r2SCAN meta-GGA gives a Ga_W center in ZnWO4 (zinc tungsten oxide) (space group P2/c, no. 13) (Ga doping level: 12.5%) a net spin magnetisation per cell of 3 Bohr magnetons and a maximum site-projected spin moment of 0.809 Bohr magnetons. DFT (PBEsol) predicts that a V_Ag⁰ center in Ag4SnSe5 (silver tin selenide) (space group I4/m, no. 87) (40-atom supercell, referenced to the pure elements) has a formation enthalpy of 0.45 eV. PET-OMat-S (machine-learned potential) predicts that Sc3HfC2Sb2 (space group P3m1) has a lowest q = 0 optical phonon frequency ν_opt (minus sign if imaginary) of 60.24 cm^-1. HISS gives Mg4ZnNi3O8 (space group P-6m2) a V/N of 10.9 Å³ per atom. HISS gives intermetallic TiNb5Mo6(001) (space group Immm, no. 71) (13.5 Å slab) an average DOS within approximately ±0.2 eV of the Fermi level of 0.757 states/eV per atom. evGW0@r2SCAN predicts that MgHgZn2Te2Se2 (space group C2, no. 5) has a calculated energy band gap of 2.02 eV. HSE06 hybrid DFT predicts that OsTlO3 (osmium thallium oxide) (space group R-3, no. 148) has a calculated energy band gap of 0.19 eV. BLYP predicts that a Zn_Cu center in CuHg2BSe4 (space group I-4, no. 82) (1 in every 5 substituted) (remark: doubtful: it includes the strain energy of another functional's geometry) has a ΔE_sub of -0.58 eV.